Computed values

- amorphous InGaZnO4 cooled from the melt at 3 K/ps, O atom (bonded to 3 Ga; 3.82 Å from the defect) at interstitial H (charge -1; as H on metal; nearest metals Zn at 1.7 Å, In at 1.8 Å, In at 2.8 Å, Ga at 3.3 Å and Zn at 3.5 Å): HSE06 on r2SCAN geometries (remark: such values missed their lab check; a learned potential made the glass; usually not the lowest form at this charge) ¹⁷O QCC (C_Q) 4.41 MHz